{"formula": "NaMnNpBr6", "sg": "P-31c", "xc": "r2SCAN+U", "magnetic moment [μB per atom]": 0.00}
{"formula": "TlMnCrSe3", "sg": "P21/m", "xc": "DFT (r2SCAN)", "magnetic moment [μB per atom]": 0.00}
{"formula": "cubic Cd₃KRb₄F₁₂", "sg": "No. 229", "xc": "DFT (r2SCAN)", "magnetic moment [μB per atom]": 0.05}
{"formula": "monoclinic Tc₃Np₂Si₄", "sg": "No. 14", "xc": "DFT (r2SCAN)", "magnetic moment [μB per atom]": 0.77}
{"formula": "monoclinic VKBrCl₆", "sg": "No. 5", "xc": "r2SCAN+rVV10", "magnetic moment [μB per atom]": 0.11}
{"formula": "rhombohedral Co₇ZrLa₁₂", "sg": "No. 148", "xc": "DFT (r2SCAN)", "magnetic moment [μB per atom]": 0.00}
{"formula": "monoclinic PaIn₂BaBr₈", "sg": "No. 10", "xc": "r2SCAN+rVV10", "magnetic moment [μB per atom]": 0.08}
{"formula": "orthorhombic CrFeMg₁₄O₁₆", "sg": "No. 47", "xc": "r2SCAN+U", "magnetic moment [μB per atom]": 0.00}
{"formula": "orthorhombic CrBr₂F₂", "sg": "No. 65", "xc": "r2SCAN+U+rVV10", "magnetic moment [μB per atom]": 0.00}
{"formula": "triclinic NiOF₃", "sg": "No. 2", "xc": "r2SCAN+U+rVV10", "magnetic moment [μB per atom]": 0.00}
{"formula": "rhombohedral AmCsSe₂", "sg": "No. 166", "xc": "r2SCAN+rVV10", "magnetic moment [μB per atom]": 1.50}
{"formula": "tetragonal PtMn₂Ge", "sg": "No. 123", "xc": "DFT (r2SCAN)", "magnetic moment [μB per atom]": 0.00}